Computed values

With r2SCAN, we obtain for the neutral point defect Frᵢ in cubic Fr₂WF₆ (Fm3̄m) (periodic cell with 36 atoms) a maximum atomic displacement in the host lattice of 0.134 Å.